DFT results

| formula | system | method | remark | energy released per atom when isolated adatoms aggregate into the cluster (positive if exothermic) [eV] | E_detach (one atom to an isolated adatom) [eV] | formation energy per metal atom (reference: bulk metal) [eV] | cluster binding energy per atom with respect to atoms in vacuum (> 0 if bound) [eV] | energy to split into supported clusters of 3 and 3 atoms [eV] |
|---|---|---|---|---|---|---|---|---|
| Mo_6 cluster supported on a WSe2 monolayer | lowest form found, unreacted with the surface | DFT-PBEsol | the same calculation in r2SCAN+rVV10 missed its lab check | 3.41 | 4.71 | 2.76 | 4.36 | 6.17 |